Computed values

Boltzmann equation in r2SCAN gives Pb2Si3O12Te2 [#198] (temperature: 300) an orientation-averaged phonon thermal conductivity at room temperature from r²SCAN Boltzmann transport calculations of 1.64 W m⁻¹ K⁻¹, a 300 K lattice thermal conductivity (LTC) in the lowest-κ direction from r2SCAN Boltzmann transport calculations of 1.64 W m⁻¹ K⁻¹, a ratio of κ_L in the most conductive direction to that in the least conductive at room temperature (Boltzmann transport, r²SCAN) of 1.00, a r2SCAN average phonon linewidth-to-frequency ratio at room temperature of 2.9 % and a fraction of the phonon thermal conductivity carried by interband tunneling at room temperature (r2SCAN BTE) of 28.55 %.